DFT results

With DFT (r2SCAN), we obtain for TaTiMn4B2 (space group C2/m) (2:2 superlattice) a density of states within about 0.4 eV of the Fermi level of 0.695 states/eV per atom, a spin polarisation near the Fermi level of 23.18 % and a largest spin moment on one atom of 1.325 μB.